In experiments on unstrained Sb2S3 (Pnma), the smallest direct gap is 1.72 eV (single crystal, optical absorption). PBEsol+D3(BJ) gives Sb2S3 (R-3m, #166) (biaxial ε∥ = +0.75%, (0001) plane) (remark: doubtful: the gap is so narrow that the bands may be crossed or inverted) a theoretical minimum vertical band gap of 0.098 eV. DFT (PBE) gives K3Cl2Br (P-3m1, #164) an enthalpy of formation of -1.85 eV atom⁻¹. rSCAN gives Hg3CdS2Te2 (P4/mmm) (at 6 GPa) a theoretical E_gap of 0.00 eV. DFT (PBE) predicts that Ru4GeV (P-6, #174) has a ρ of 9.999 g cm⁻³, an average nearest-neighbour interatomic distance of 2.443 Å, a unit-cell parameter a of 6.253 Å, a lattice parameter c of 7.766 Å and an average nearest-neighbor distance at the 9-coordinate V site of 2.501 Å.